Computed values

According to DFT (PBEsol), calcium copper phosphide (CaCu4P2) in R-3m (under biaxial strain of +1% in the (0001) plane, other dimensions fixed) has a density of electronic states g(E) within roughly 0.2 eV on either side of the Fermi level of 0.204 states/eV per atom, an energy relative to the unstrained structure of 2.678 meV per atom and a mean in-plane stress σ∥ (positive = tensile) of 2.898 GPa.